* Sc2Zn3Al (10-10) in P63/mmc, 13.6 Å thick film: r2SCAN meta-GGA specific surface energy 1.44 J/m²